Relaxed structures from a DFT study of O on Sb's site at the Ga core of the 30° Shockley partial in GaSb (F-43m)

They can include metastable forms and reference structures, such as a clean host or a free molecule. Learned potentials proposed many of the starting structures, and made any amorphous part.

The defect in the dipole's cell (Ga288OSb287, charge +1), relaxed in r2SCAN:
576
Lattice="23.1983 -21.2788 1.0439 21.9976 21.2788 -0.9209 0 0 17.3492" pbc="T T T"
Sb 13.517 10.173 -0.396
Ga 16.043 11.041 -0.256
Ga 31.076 11.065 -0.309
Sb 18.606 6.639 -0.201
Sb 26.13 6.625 -0.162
Ga 21.117 7.511 -0.165
Ga 28.624 7.503 -0.216
Sb 21.088 10.166 -0.181
Sb 28.593 10.155 -0.224
Ga 23.595 11.046 -0.173
Sb 16.078 13.71 -0.237
Ga 18.606 14.58 -0.153
Ga 26.096 14.587 -0.165
Sb 23.71 3.086 -0.077
Ga 18.673 3.985 -0.128
Ga 26.202 3.973 -0.101
Sb 23.596 13.702 -0.137
Sb 18.684 17.237 -0.062
Sb 26.123 17.243 -0.086
Ga 21.207 18.15 -0.033
Sb 14.02 -0.482 0.149
Ga 16.463 0.45 0.058
Ga 23.828 0.434 0.053
Ga 14.037 -3.145 0.304
Ga 29.059 -3.095 0.261
Sb 34.137 -3.915 0.401
Ga 11.61 -6.827 0.502
Ga 34.195 -6.624 0.523
Sb 11.628 -4.214 0.509
Sb 9.079 -7.583 0.642
Ga 36.742 -3.555 0.785
Ga 6.611 -3.131 0.773
Sb 6.653 -0.454 0.933
Ga 4.218 0.481 1.046
Sb 44.659 -0.468 1.182
Ga 42.2 0.432 1.244
Sb 4.571 3.121 1.305
O 37.743 0.067 1.421
Ga 7.126 3.986 1.374
Sb 7.181 6.648 1.478
Ga 37.374 4.137 1.639
Sb 37.35 6.755 1.663
Ga 9.718 7.495 1.689
Ga 12.257 11.084 1.746
Sb 12.361 3.043 1.83
Sb 34.898 3.24 1.818
Ga 32.361 7.564 1.803
Sb 32.343 10.203 1.831
Ga 14.867 3.974 1.946
Sb 14.812 6.634 1.859
Sb 29.889 6.633 1.944
Sb 17.313 10.177 1.927
Sb 10.368 -0.675 2.004
Ga 29.95 3.979 2.018
Sb 22.375 6.626 2.014
Ga 17.329 7.516 1.953
Ga 24.876 7.505 2.007
Sb 24.844 10.158 1.993
Ga 19.831 11.048 1.985
Ga 27.342 11.036 1.953
Sb 19.846 13.706 2.024
Sb 27.333 13.687 1.985
Ga 22.357 14.593 2.044
Sb 32.524 -0.477 2.115
Sb 19.943 3.094 2.066
Sb 27.466 3.09 2.072
Ga 22.445 3.973 2.078
Sb 22.409 17.249 2.135
Ga 24.916 18.15 2.113
Sb 25.132 -0.453 2.212
Ga 20.097 0.445 2.242
Ga 27.621 0.438 2.17
Ga 22.782 -17.259 2.348
Sb 17.611 -0.448 2.288
Ga 12.737 0.436 2.262
Sb 20.288 -18.174 2.383
Sb 22.841 -14.605 2.431
Ga 25.351 -13.723 2.441
Ga 22.832 -6.637 2.439
Sb 22.77 -3.984 2.369
Ga 17.754 -3.101 2.395
Ga 25.271 -3.104 2.374
Ga 17.859 -13.689 2.497
Sb 25.371 -11.065 2.472
Sb 17.858 -11.043 2.522
Ga 20.357 -10.167 2.473
Ga 27.885 -10.188 2.518
Sb 20.331 -7.516 2.455
Sb 27.874 -7.528 2.491
Ga 15.315 -6.659 2.537
Sb 15.274 -4.006 2.482
Sb 30.348 -3.984 2.473
Ga 30.389 -6.646 2.575
Ga 10.338 -3.264 2.615
Ga 32.868 -3.09 2.571
Sb 32.94 -11.102 2.682
Ga 12.85 -10.217 2.664
Sb 12.835 -7.576 2.695
Sb 35.47 -7.508 2.735
Ga 7.827 -6.715 2.828
Ga 37.995 -6.63 2.937
Sb 7.843 -4.072 2.887
Sb 38.066 -3.921 3.049
Ga 8.112 0.452 2.994
Ga 34.491 0.949 3.03
Ga 40.645 -3.088 3.129
Ga 38.409 0.5 3.083
Sb 3.066 -0.461 3.225
Sb 40.866 -0.436 3.349
Ga 0.6 0.46 3.294
Sb 8.435 3.067 3.53
Sb 38.564 3.13 3.728
Ga 11.001 3.882 3.922
Sb 10.996 6.574 3.891
Ga 36.11 7.578 3.863
Sb 13.516 10.181 3.945
Ga 33.641 4.167 4
Sb 33.593 6.777 3.984
Ga 13.516 7.499 4
Ga 31.095 11.053 4.026
Sb 18.599 6.633 4.138
Ga 28.636 7.516 4.117
Sb 28.6 10.166 4.111
Ga 16.031 11.081 4.069
Sb 16.048 13.761 4.093
Sb 16.152 3.09 4.159
Sb 31.219 3.086 4.171
Ga 18.666 3.976 4.214
Ga 26.206 3.971 4.235
Sb 26.143 6.625 4.172
Ga 21.111 7.509 4.174
Sb 21.088 10.165 4.157
Ga 23.596 11.048 4.165
Sb 23.605 13.706 4.201
Ga 18.581 14.608 4.182
Ga 26.11 14.593 4.172
Sb 26.16 17.252 4.25
Ga 31.28 0.399 4.321
Sb 23.715 3.088 4.257
Sb 18.629 17.267 4.275
Ga 21.154 18.16 4.306
Sb 28.807 -0.459 4.392
Sb 21.395 -0.449 4.396
Ga 16.294 0.445 4.426
Ga 23.881 0.438 4.374
Sb 24.008 -18.157 4.512
Ga 26.529 -17.259 4.527
Ga 21.509 -3.1 4.528
Sb 13.793 -0.477 4.544
Ga 19.051 -17.25 4.563
Sb 19.096 -14.596 4.643
Sb 26.598 -14.604 4.614
Ga 21.594 -13.712 4.607
Sb 21.604 -11.057 4.639
Ga 24.11 -10.178 4.637
Sb 24.089 -7.523 4.618
Ga 19.077 -6.641 4.627
Ga 26.598 -6.65 4.645
Sb 19.019 -3.989 4.561
Sb 26.543 -3.995 4.566
Ga 14.011 -3.126 4.645
Ga 29.049 -3.104 4.61
Ga 29.122 -13.727 4.68
Sb 29.155 -11.063 4.702
Ga 16.607 -10.175 4.704
Sb 16.584 -7.528 4.691
Sb 14.118 -11.072 4.804
Ga 31.68 -10.187 4.824
Sb 31.69 -7.509 4.768
Sb 34.238 -3.898 4.786
Ga 11.548 -6.652 4.85
Ga 34.21 -6.586 4.871
Sb 11.524 -3.982 4.862
Sb 9.074 -7.578 4.98
Ga 6.672 -3.145 5.104
Ga 36.775 -3.02 5.219
Sb 6.92 -0.479 5.213
Ga 4.422 0.453 5.343
Sb 37.226 -0.396 5.444
Sb 44.484 -0.449 5.534
Ga 34.873 0.73 5.451
Ga 42.002 0.469 5.609
Sb 4.598 3.11 5.634
Ga 7.141 3.979 5.694
Sb 7.193 6.644 5.803
Ga 37.37 4.077 5.934
Sb 37.373 6.711 5.998
Ga 9.724 7.497 6.02
Sb 34.883 3.266 6.138
Ga 12.254 11.096 6.086
Sb 12.323 3.026 6.187
Sb 14.799 6.621 6.2
Ga 32.356 7.569 6.193
Sb 32.342 10.206 6.189
Ga 14.848 3.953 6.291
Ga 29.944 3.981 6.321
Sb 22.379 6.625 6.348
Sb 29.883 6.636 6.282
Ga 17.316 7.52 6.283
Ga 24.88 7.503 6.339
Sb 17.301 10.188 6.251
Sb 24.843 10.155 6.329
Ga 27.342 11.031 6.292
Ga 19.823 11.055 6.315
Sb 19.838 13.714 6.347
Sb 27.328 13.681 6.328
Sb 19.95 3.092 6.399
Sb 27.461 3.088 6.41
Ga 22.449 3.972 6.414
Ga 22.351 14.6 6.371
Ga 24.914 18.159 6.431
Sb 32.695 -0.406 6.468
Ga 20.124 0.444 6.537
Sb 22.404 17.258 6.452
Sb 17.645 -0.454 6.558
Sb 25.101 -0.456 6.577
Ga 27.579 0.436 6.557
Sb 20.251 -18.152 6.725
Ga 22.764 -17.26 6.691
Sb 22.766 -3.987 6.712
Ga 17.757 -3.106 6.718
Ga 25.266 -3.107 6.714
Sb 22.83 -14.605 6.77
Ga 17.866 -13.695 6.829
Ga 25.34 -13.716 6.781
Sb 25.369 -11.059 6.81
Ga 20.357 -10.17 6.814
Sb 20.328 -7.518 6.8
Sb 27.882 -7.52 6.829
Ga 22.828 -6.64 6.781
Sb 15.277 -4.011 6.802
Sb 30.366 -3.966 6.812
Ga 12.57 0.421 6.763
Sb 17.859 -11.048 6.863
Ga 27.886 -10.181 6.859
Ga 15.321 -6.663 6.863
Ga 30.399 -6.631 6.909
Ga 32.881 -3.043 6.878
Sb 32.942 -11.101 7.019
Ga 12.849 -10.219 6.972
Sb 12.839 -7.58 6.963
Sb 35.47 -7.502 7.079
Ga 10.309 -3.261 7.141
Ga 7.822 -6.727 7.172
Ga 37.99 -6.619 7.307
Sb 7.82 -4.088 7.261
Sb 38.031 -3.948 7.399
Ga 40.586 -3.105 7.502
Sb 3.087 -0.448 7.475
Ga 7.941 0.477 7.5
Ga 0.605 0.46 7.556
Sb 10.293 -0.669 7.752
Sb 40.764 -0.446 7.777
Ga 38.277 0.48 7.853
Sb 8.396 3.089 7.886
Sb 38.52 3.136 8.093
Sb 10.986 6.58 8.232
Ga 36.117 7.566 8.195
Ga 10.979 3.894 8.271
Sb 33.626 6.684 8.329
Ga 13.51 7.5 8.338
Sb 13.516 10.18 8.28
Ga 33.636 4.037 8.357
Sb 28.594 10.153 8.45
Ga 16.036 11.07 8.411
Ga 31.077 11.062 8.366
Sb 16.06 13.74 8.432
Sb 16.172 3.088 8.493
Sb 31.178 3.123 8.504
Ga 18.673 3.987 8.542
Sb 18.605 6.641 8.464
Sb 26.131 6.623 8.512
Ga 21.116 7.515 8.506
Ga 28.626 7.503 8.458
Sb 21.085 10.171 8.488
Ga 23.593 11.049 8.499
Sb 23.591 13.706 8.533
Ga 18.589 14.602 8.519
Ga 26.093 14.589 8.507
Ga 31.384 0.48 8.609
Sb 23.71 3.085 8.596
Ga 26.203 3.971 8.573
Sb 26.118 17.244 8.584
Sb 18.651 17.26 8.607
Ga 21.175 18.159 8.64
Sb 21.341 -0.449 8.745
Sb 28.901 -0.449 8.706
Ga 23.83 0.433 8.726
Ga 16.463 0.45 8.732
Sb 24.009 -18.16 8.84
Sb 14.02 -0.482 8.824
Ga 19.024 -17.261 8.918
Ga 26.532 -17.265 8.851
Sb 26.6 -14.608 8.941
Ga 21.584 -13.72 8.949
Sb 19.003 -3.987 8.9
Sb 26.548 -3.988 8.901
Ga 21.495 -3.101 8.866
Ga 29.056 -3.099 8.942
Sb 19.081 -14.605 8.988
Ga 29.126 -13.739 9.009
Sb 21.603 -11.064 8.978
Sb 29.156 -11.071 9.036
Ga 16.596 -10.182 9.042
Ga 24.109 -10.18 8.976
Sb 16.568 -7.531 9.033
Sb 24.094 -7.524 8.955
Ga 19.062 -6.641 8.966
Ga 26.603 -6.645 8.981
Ga 14.038 -3.145 8.98
Sb 14.1 -11.064 9.14
Sb 31.687 -7.509 9.106
Sb 34.227 -3.884 9.117
Ga 31.678 -10.187 9.159
Ga 11.611 -6.828 9.181
Ga 34.203 -6.57 9.207
Sb 11.63 -4.214 9.186
Sb 9.081 -7.585 9.316
Ga 6.608 -3.132 9.444
Ga 36.771 -3.02 9.584
Sb 6.644 -0.454 9.604
Ga 4.205 0.479 9.715
Sb 44.573 -0.453 9.855
Ga 42.094 0.459 9.925
Sb 4.566 3.119 9.98
Ga 7.122 3.986 10.049
Sb 36.965 -0.385 10.081
Sb 7.179 6.647 10.152
Ga 37.319 4.042 10.313
Sb 37.361 6.683 10.343
Ga 9.716 7.495 10.364
Ga 12.255 11.091 10.421
Sb 12.362 3.043 10.503
Sb 34.838 3.204 10.534
Sb 14.813 6.633 10.531
Ga 32.359 7.576 10.494
Sb 32.342 10.21 10.511
Ga 14.868 3.974 10.62
Sb 29.888 6.639 10.62
Ga 17.331 7.514 10.618
Sb 17.314 10.173 10.584
Ga 27.341 11.036 10.625
Sb 10.367 -0.675 10.676
Sb 19.943 3.095 10.737
Sb 27.461 3.089 10.747
Ga 29.942 3.985 10.693
Sb 22.374 6.627 10.685
Ga 24.876 7.505 10.68
Sb 24.842 10.158 10.664
Ga 19.829 11.054 10.655
Sb 19.842 13.713 10.688
Sb 27.332 13.687 10.656
Ga 22.353 14.598 10.713
Sb 32.535 -0.43 10.837
Ga 22.445 3.973 10.751
Sb 22.402 17.256 10.799
Ga 24.91 18.152 10.781
Sb 25.124 -0.455 10.889
Ga 12.736 0.436 10.936
Ga 20.098 0.446 10.915
Ga 27.612 0.436 10.854
Ga 22.767 -17.264 11.026
Sb 22.765 -3.987 11.044
Ga 25.265 -3.106 11.047
Sb 17.612 -0.449 10.962
Sb 20.26 -18.159 11.063
Sb 22.833 -14.609 11.106
Ga 25.344 -13.726 11.116
Sb 25.367 -11.068 11.147
Ga 20.351 -10.176 11.149
Sb 20.327 -7.524 11.131
Ga 22.827 -6.641 11.114
Sb 30.344 -3.984 11.15
Ga 17.755 -3.102 11.069
Ga 17.851 -13.708 11.175
Sb 17.853 -11.059 11.199
Ga 27.881 -10.19 11.192
Sb 27.872 -7.531 11.166
Ga 15.316 -6.661 11.212
Ga 30.386 -6.644 11.246
Sb 15.274 -4.007 11.157
Ga 32.847 -3.053 11.2
Ga 12.854 -10.224 11.344
Ga 10.337 -3.263 11.289
Sb 32.94 -11.102 11.356
Sb 12.838 -7.581 11.373
Sb 35.476 -7.507 11.405
Ga 34.845 0.683 11.365
Ga 7.826 -6.716 11.501
Ga 38.001 -6.638 11.64
Sb 7.841 -4.073 11.558
Sb 38.057 -3.971 11.731
Ga 8.109 0.451 11.662
Ga 40.611 -3.12 11.832
Sb 3.043 -0.458 11.89
Ga 0.568 0.457 11.957
Sb 40.873 -0.469 12.087
Sb 8.433 3.065 12.202
Ga 38.4 0.378 12.296
Sb 38.537 3.076 12.433
Ga 36.12 7.546 12.536
Ga 11 3.879 12.595
Sb 10.995 6.569 12.564
Sb 13.518 10.171 12.615
Ga 33.628 4.169 12.681
Sb 33.595 6.775 12.667
Ga 13.515 7.492 12.674
Ga 16.045 11.036 12.743
Ga 31.092 11.057 12.704
Sb 16.076 13.698 12.749
Sb 16.153 3.09 12.833
Sb 31.208 3.097 12.843
Sb 18.598 6.633 12.808
Sb 26.14 6.627 12.847
Ga 21.111 7.508 12.846
Ga 28.633 7.52 12.792
Sb 21.088 10.165 12.826
Sb 28.598 10.169 12.786
Ga 23.596 11.048 12.837
Ga 26.11 14.593 12.843
Sb 23.713 3.089 12.932
Ga 18.667 3.976 12.886
Ga 26.203 3.973 12.909
Sb 23.605 13.706 12.868
Ga 18.593 14.592 12.864
Sb 26.159 17.252 12.917
Ga 31.274 0.42 12.997
Sb 18.65 17.251 12.952
Ga 21.168 18.155 12.984
Sb 28.807 -0.454 13.071
Sb 21.392 -0.448 13.071
Ga 16.295 0.445 13.1
Ga 23.876 0.438 13.05
Sb 23.997 -18.16 13.187
Ga 26.521 -17.262 13.2
Sb 19.018 -3.992 13.236
Sb 26.533 -3.998 13.239
Ga 21.507 -3.101 13.203
Sb 13.793 -0.476 13.217
Ga 19.02 -17.273 13.256
Sb 19.083 -14.615 13.325
Sb 26.594 -14.606 13.288
Ga 21.583 -13.725 13.284
Sb 21.598 -11.068 13.315
Ga 24.103 -10.185 13.311
Sb 24.084 -7.529 13.292
Ga 26.593 -6.653 13.317
Ga 19.076 -6.644 13.301
Ga 14.01 -3.125 13.319
Ga 29.034 -3.099 13.274
Ga 29.119 -13.729 13.353
Sb 29.154 -11.065 13.375
Ga 16.606 -10.182 13.379
Sb 16.583 -7.533 13.366
Sb 31.692 -7.509 13.437
Sb 34.242 -3.888 13.422
Sb 14.124 -11.096 13.477
Ga 31.679 -10.187 13.496
Ga 11.547 -6.649 13.522
Ga 34.211 -6.575 13.529
Sb 11.523 -3.98 13.535
Sb 9.072 -7.574 13.655
Ga 6.671 -3.146 13.775
Ga 36.787 -3.007 13.883
Sb 6.92 -0.48 13.88
Ga 34.956 0.668 13.888
Ga 4.422 0.452 14.003
Sb 44.507 -0.456 14.231
Ga 42.029 0.459 14.308
Sb 4.598 3.109 14.304
Ga 7.14 3.977 14.366
Sb 7.191 6.641 14.476
Sb 37.214 -0.454 14.603
Ga 37.345 4.036 14.621
Sb 37.373 6.68 14.684
Ga 9.723 7.49 14.693
Sb 34.873 3.181 14.762
Ga 12.253 11.08 14.756
Sb 12.322 3.024 14.86
Sb 14.8 6.616 14.875
Ga 32.355 7.572 14.867
Sb 17.31 10.167 14.932
Sb 32.341 10.209 14.866
Ga 14.848 3.949 14.966
Ga 29.937 3.989 14.987
Sb 22.377 6.626 15.022
Sb 29.881 6.642 14.957
Ga 17.321 7.504 14.963
Ga 24.877 7.504 15.014
Sb 24.842 10.156 15.003
Ga 19.829 11.041 14.992
Ga 27.34 11.032 14.967
Sb 19.852 13.699 15.024
Sb 27.327 13.682 15.003
Ga 22.362 14.591 15.046
Sb 32.752 -0.367 15.089
Sb 19.948 3.095 15.075
Sb 27.457 3.09 15.086
Ga 22.448 3.973 15.089
Sb 22.42 17.248 15.125
Ga 24.926 18.156 15.105
Sb 17.644 -0.454 15.233
Ga 20.122 0.445 15.212
Ga 27.572 0.437 15.227
Sb 25.096 -0.456 15.254
Sb 20.247 -18.159 15.412
Ga 22.758 -17.262 15.37
Sb 22.828 -14.607 15.446
Sb 22.764 -3.988 15.387
Ga 17.756 -3.106 15.393
Ga 25.264 -3.107 15.389
Ga 12.57 0.42 15.437
Ga 17.859 -13.706 15.51
Ga 25.339 -13.718 15.455
Sb 17.856 -11.057 15.539
Sb 25.367 -11.061 15.484
Ga 20.353 -10.175 15.49
Ga 27.884 -10.183 15.531
Sb 20.326 -7.523 15.475
Sb 27.879 -7.522 15.501
Ga 15.321 -6.663 15.535
Ga 22.826 -6.642 15.456
Sb 15.276 -4.01 15.476
Sb 30.352 -3.967 15.474
Ga 32.846 -3.005 15.46
Ga 12.848 -10.219 15.635
Sb 12.838 -7.58 15.632
Ga 30.396 -6.633 15.572
Sb 32.94 -11.108 15.69
Sb 35.471 -7.518 15.736
Ga 7.82 -6.724 15.848
Ga 10.308 -3.26 15.814
Sb 7.818 -4.085 15.934
Ga 38.02 -6.731 15.963
Sb 38.113 -4.06 15.97
Sb 3.12 -0.453 16.148
Ga 40.643 -3.115 16.193
Ga 0.651 0.46 16.226
Ga 7.939 0.477 16.171
Sb 10.292 -0.668 16.426
Sb 40.812 -0.46 16.496
Sb 8.395 3.088 16.559
Sb 38.511 3.137 16.808
Ga 36.106 7.582 16.85
Ga 10.978 3.891 16.945
Sb 10.985 6.577 16.907
Ga 33.642 4 16.977
Sb 33.63 6.661 16.989
Ga 13.509 7.494 17.013
Ga 38.382 0.468 17.098
Ga 31.398 0.483 17.22
Sb 16.171 3.087 17.169
Sb 31.177 3.123 17.171
Sb 21.34 -0.448 17.422
Sb 28.911 -0.446 17.368
Sb 24.019 -18.159 17.512
Ga 26.539 -17.264 17.524
Ga 21.495 -3.1 17.542
Ga 19.021 -17.268 17.61
Sb 26.603 -14.608 17.615
Ga 21.585 -13.72 17.626
Sb 24.095 -7.523 17.629
Ga 19.062 -6.639 17.64
Sb 19.003 -3.986 17.575
Sb 26.551 -3.987 17.576
Sb 19.083 -14.609 17.667
Ga 29.128 -13.741 17.683
Sb 21.604 -11.064 17.653
Sb 29.153 -11.074 17.71
Ga 16.595 -10.18 17.714
Ga 24.11 -10.18 17.651
Sb 16.567 -7.529 17.705
Ga 26.605 -6.644 17.654
Sb 14.094 -11.053 17.806
Ga 31.677 -10.2 17.832
Sb 31.671 -7.521 17.775
